Computed values

Within WC, LaO<sub>2</sub> in C2/m is found to have a calculated bandgap energy of 3.32 eV.